Simulation summary

| Formula | System | Theory | Calculated minimum direct band gap [eV] |
|---|---|---|---|
| CdBrI | two-dimensional structure, +1.6% biaxial strain in its plane | PBE0@PBE | 4.340 |